Calculated properties

Q: What does LDA+U give for Li$_2$PbTiO$_4$ (space group I$\bar{4}$m2, #119) (pressurized to 6 GPa)?
A: The computed minimum vertical band gap is 1.202 eV.